Calculated properties

aminated monoclinic HfO₂(001) surface with 3.8 NH₂ and 3.8 OH groups per nm² (all in bridging sites), reaction N-H* + HfCl4 → N-HfCl3* + HCl at a full inhibitor layer of butanethiol (bound by BuSH + NH2* → C4H9S* + NH3; 3.8 per nm²), less one molecule per cell,, supercell area 1.06 nm², p_gas = 10 Pa | transition-state theory on optB88-vdW//r²SCAN+rVV10 (remark: not checked against measurements; an unconfirmed saddle; the slab has a lower form; with estimated vibrations) | lg(k/s⁻¹) for the reaction starting from the adsorbed state, 250 °C: -7.2